| Crystal | Case | Functional | Remark | Result |
|---|---|---|---|---|
| a-SiO₂ with a surface OH coverage of 4.1 per nm² | reaction [C4H9O3P]H* + HfI4 → [C4H9O3P]HfI3* + HI at a full inhibitor layer of butylphosphonic acid (bound by BuPO3H2 + OH* → PC4H10O3* + H2O; 3.4 per nm²), less one molecule per cell,, 1.45 nm² cell | rev-vdW-DF2//r2SCAN+rVV10 | not checked against measurements; from a constrained structure, not a true saddle; one patch of a glass that a learned potential made; the products lie above the transition state; the slab has a lower form | transition-state energy (relative to the separated reactants) -1.37 eV |
| a-HfO₂ with a surface OH coverage of 6.7 per nm² | reaction O-H* + Hf(MeCp)2Me(OMe) → O-Hf(MeCp)2(OMe)* + CH4 (Hf(MeCp)2Me(OMe) = methoxo(methyl)bis(methylcyclopentadienyl)hafnium) at a full inhibitor layer of (dimethylamino)trimethylsilane (bound by SiMe3(NMe2) + H* → SiC3H9* + C2H7N; 2.5 per nm²), less one molecule per cell,, 1.19 nm² cell | r2SCAN+rVV10 | not checked against measurements; a spectator ligand has slipped on or left its metal; an unconfirmed saddle; one patch of a glass that a learned potential made | transition-state energy (relative to the separated reactants) 0.43 eV; activation barrier (from the adsorbed state) 1.56 eV; shift of the transition-state energy by the inhibitor (inhibited less uninhibited surface, each at its best site) 1.05 eV |
| clean copper (111) surface | reaction HfCp(NMe2)3 → C11H22HfN3* + H* (by C-H scission; HfCp(NMe2)3 = (cyclopentadienyl)tris(dimethylamido)hafnium) at a full inhibitor layer of acetic acid (bound by AcOH → C2H3O2* + ½ H2; 6.7 per nm²), less one molecule per cell,, 1.48 nm² cell | r2SCAN+rVV10 | not checked against measurements; an unconfirmed saddle | transition-state energy (relative to the separated reactants) 0.45 eV; activation barrier (from the adsorbed state) 1.21 eV; shift of the transition-state energy by the inhibitor (inhibited less uninhibited surface, each at its best site) 1.10 eV |
| bare Ru(0001) | reaction RuCpEt(CO)2 → Ru(C5H5)Et(CO)* + CO* (RuCpEt(CO)2 = dicarbonyl(cyclopentadienyl)(ethyl)ruthenium) at a full inhibitor layer of aniline (bound by aniline → C6H6N* + ½ H2; 1.9 per nm²), less one molecule per cell,, 1.57 nm² cell | optB88-vdW//r2SCAN+rVV10 | not checked against measurements | transition-state energy (relative to the separated reactants) -2.52 eV; activation barrier (from the adsorbed state) 0.14 eV; shift of the transition-state energy by the inhibitor (inhibited less uninhibited surface, each at its best site) 0.04 eV; reaction energy (from the separated reactants to the adsorbed products) -3.05 eV |
| non-crystalline Si₃N₄ with 4.3 surface NH₂ and 4.3 surface NH per square nanometer | reaction N-H* + MoO2Cl2 → N-MoO2Cl* + HCl at a full inhibitor layer of HCOOH (bound by HCOOH + NH2* → CHO2* + NH3; 4.3 per nm²), 1.16 nm² cell | HSE06-D3(BJ)//r2SCAN+rVV10 | not checked against measurements; an unconfirmed saddle; its edge-sharing tetrahedra may be unusually reactive; one patch of a glass that a learned potential made; the slab has a lower form | transition-state energy (relative to the separated reactants) 0.07 eV; activation barrier (from the adsorbed state) 1.16 eV |
| a-Al₂O₃ with a surface OH coverage of 7.2 per nm² | reaction MoCl5 → MoCl4* + Cl* at a full inhibitor layer of hexanethiol (bound by HexSH + OH* → C6H13S* + H2O; 4.5 per nm²), less one molecule per cell,, 1.11 nm² cell | optB88-vdW//r2SCAN+rVV10 | not checked against measurements; one patch of a glass that a learned potential made; the slab has a lower form; the top may be a constrained point on the way into the layer | transition-state energy (relative to the separated reactants) -0.14 eV; activation barrier (from the adsorbed state) 0.91 eV; shift of the transition-state energy by the inhibitor (inhibited less uninhibited surface, each at its best site) 1.44 eV |
| clean tungsten (110) surface | reaction Mo(CO)6 → Mo(CO)6* (between the inhibitors) at a full inhibitor layer of (dimethylamino)trimethylsilane (bound by SiMe3(NMe2) → SiC5H14N* + ½ H2; 2.0 per nm²), 1.48 nm² cell | r2SCAN+rVV10 | not checked against measurements; the inhibitors move aside, over an unknown barrier; the top may be a constrained point on the way into the layer | transition-state energy (relative to the separated reactants) -0.55 eV |
| bare TiN(100) | reaction Mo(NMe2)4 → C8H23MoN4* + H* (by C-H scission, on the surface's metal atoms; Mo(NMe2)4 = tetrakis(dimethylamido)molybdenum) at a full inhibitor layer of acetylacetone (enol) (bound by Hacac → C5H7O2* + ½ H2; 3.4 per nm²), 1.78 nm² cell | r2SCAN+rVV10 | not checked against measurements; from a constrained structure, not a true saddle; its electronic state is in doubt | transition-state energy (relative to the separated reactants) 3.04 eV; activation barrier (from the adsorbed state) 3.60 eV; shift of the transition-state energy by the inhibitor (inhibited less uninhibited surface, each at its best site) 6.01 eV |